DFT results

MoBO3 [R-3c, #167] (start: HSE06) was studied in DFT (HSE06), where its HSE06 generalized Kohn–Sham gap underlying the G₀W₀ calculation equals 3.15 eV.